When Eu2Ca4Sn3Pb5 [C2] is calculated with GGA-PBEsol, the mean distance from Sn to its 3 nearest neighbours is 2.986 Å and the mean distance from Pb to its 3 nearest neighbours is 3.036 Å.

When a neutral vacant Te site (site 1 of 6) in monoclinic Mo$_3$S$_2$Te$_6$W [Cm, monoclinic] (cell size N$_{atoms}$ = 24) is calculated with r²SCAN+rVV10 (remark: doubtful), the net spin moment of the cell is 0.222 μB and the largest spin moment on one atom is 0.156 μB.

When trigonal CoFe$_2$Ni$_3$ [P$\bar{3}$m1, trigonal] is calculated with r²SCAN-L, the magnetic moment is 1.47 μB/atom.

When a neutral Ti vacancy (next to 2 C and 4 N) in Ti4CrCN4 [C2/m] (30-atom cell) is calculated with GGA-PBEsol (remark: not the ground state; doubtful: the average over energy may be far from the value at the Fermi level itself, and can even change the other way), the density of states within about 0.4 eV of the Fermi level is 0.308 states/eV per atom.

We ran GGA-PBEsol on a (110) slab of monoclinic Mg$_2$O$_8$Si$_3$ [C2/m, monoclinic] (4.7 Å thick) and found that its electron affinity is 3.69 eV.

When a neutral Ba interstitial in monoclinic Ba$_5$S$_6$Sn [C2/m, monoclinic] (cell size N$_{atoms}$ = 36) is calculated with SCAN+rVV10, the computed gap between filled and empty levels is 0.827 eV.

When a (100) slab of monoclinic BaBiGePt$_2$ [P2$_1$/m, monoclinic] (19.1 Å thick) is calculated with r²SCAN+SOC, the computed band gap is 0.00 eV.

We ran r²SCAN+D3(BJ) on Br substituting for Te in tetradymite-type Sb2SeTe2 [R-3m] (1 in 14) and found that its lattice constant a is 4.238 Å, its lattice constant c is 30.13 Å, its mean distance from the doped site to its 3 nearest neighbours is 3.105 Å and its change in volume per atom is 0.465 %.